r²SCAN+SOC predicts that trigonal KLuMo2O8 (potassium lutetium double molybdate) in P-3m1, #164 has a valence spin splitting of 0.00 meV, a valence spin splitting coefficient α of 0.00 eV Å, a conduction spin splitting of 0.00 meV and a conduction spin splitting coefficient α of 0.00 eV Å.
r²SCAN+SOC predicts that monoclinic RhGaCl6 in C2, #5 has a valence spin splitting of 0.00 meV and a conduction spin splitting of 3 meV.
r²SCAN+SOC gives monoclinic Ca2O2F2 in C2/m, #12 a valence spin splitting of 0.00 meV, a valence spin splitting coefficient α of 0.00 eV Å, a conduction spin splitting of 0.00 meV and a conduction spin splitting coefficient α of 0.00 eV Å.
r²SCAN+SOC gives triclinic C18H14Cl2PdS2 in P-1, #2 a valence spin splitting of 0.00 meV, a valence spin splitting coefficient α of 0.00 eV Å, a conduction spin splitting of 0.00 meV and a conduction spin splitting coefficient α of 0.00 eV Å.